{"formula": "Ti2RuNiBi2", "sg": "I-42d, no. 122", "case": "+1.6% biaxial strain in the (001) plane", "xc": "r²SCAN", "theoretical band-gap energy [eV]": 0.4}
{"formula": "LaIrPd", "sg": "Imma, no. 74", "case": "+3% biaxial strain in the (001) plane", "xc": "r²SCAN", "theoretical band-gap energy [eV]": 0.0}
{"formula": "tausonite (strontium titanium oxide)", "xc": "SOGGA11-X", "theoretical band-gap energy [eV]": 5.5, "measured": "band gap = 3.2 eV (298 K)"}
{"formula": "La4ZrN5", "sg": "I4/m, no. 87", "xc": "WC", "theoretical band-gap energy [eV]": 0.0}